Computed values

TiN (100), bare, reaction Ru(EtCp)2 → C14H17Ru* + H* (by C-H scission, on the surface's metal atoms; Ru(EtCp)2 = bis(ethylcyclopentadienyl)ruthenium) at a full inhibitor layer of octylphosphonic acid (bound by OctPO3H2 → PC8H18O3* + ½ H2; 5.0 per nm²), A = 1.78 nm², P = 10 Pa / transition-state theory on r2SCAN+rVV10 (remark: not checked against measurements; from a constrained structure, not a true saddle; its electronic state is in doubt; the final products' energy is unknown; with estimated vibrations) / log10(r_net / s⁻¹) per site at 150 °C, competing reactions neglected -32.5 / log10(r_net / s⁻¹) per site at 250 °C, competing reactions neglected -26.5 / log10(r_net / s⁻¹) per site at 350 °C, competing reactions neglected -22.4
pristine W(110), reaction MoO2(acac)2 → C10H13MoO6* + H* (by C-H scission; MoO2(acac)2 = bis(acetylacetonato)dioxomolybdenum) at a full inhibitor layer of (dimethylamino)trimethylsilane (bound by SiMe3(NMe2) → SiC5H14N* + ½ H2; 2.0 per nm²), less one molecule per cell,, cell footprint 1.48 nm² / rev-vdW-DF2//r2SCAN+rVV10 (remark: not checked against measurements) / ETS relative to the separated reactants -4.31 eV / barrier height measured from the adsorbed state 0.25 eV / ΔETS, inhibited minus uninhibited surface, each at its best site 1.11 eV / reaction energy from the separated reactants to the adsorbed products -5.12 eV
dried amorphous SiO2 surface exposing strained Si sites (free OH density 1.4 nm⁻²), reaction C6H6N* + H2 → aniline + H* at a full inhibitor layer of aniline (bound by aniline → C6H6N* + H*; 1.4 per nm²), A = 1.45 nm², P = 10 Pa / transition-state theory on optB88-vdW//r2SCAN+rVV10 (remark: r2SCAN+rVV10 missed its lab check on layers' densities and losses; one patch of a glass that a learned potential made; the slab has a lower form) / kB T² d ln k_des/dT for the gaseous product at 250 °C 0.56 eV / common logarithm of k_des in s⁻¹ for the volatile product at 250 °C 10.6
bare Cu(110) surface relative to amorphous SiO2 with 4.1 OH nm⁻², initial uptake of RuO4 with no inhibitor, precursor supplied at 10 Pa / transition-state theory on rev-vdW-DF2//r2SCAN+rVV10 (no better than guessing on published processes) (remark: this method missed its lab check on sticking probabilities; first steps on ideal surfaces, not a film's selectivity; one patch of a glass that a learned potential made; the limits are for a further step that takes 1 s or no time; the slab has a lower form; this approach missed its lab check on selectivity; uptake on Cu(110) may be too high) / lower bound on the orders of magnitude by which uptake is faster on Cu(110) than on SiO2 at 150 °C 12.2 / lower bound on the orders of magnitude by which uptake is faster on Cu(110) than on SiO2 at 250 °C 10.7 / lower bound on the orders of magnitude by which uptake is faster on Cu(110) than on SiO2 at 350 °C 9.6 / upper limit of log10(R_Cu(110)/R_SiO2) for uptake at 150 °C 24.7 / upper limit of log10(R_Cu(110)/R_SiO2) for uptake at 250 °C 23.1 / upper limit of log10(R_Cu(110)/R_SiO2) for uptake at 350 °C 21.9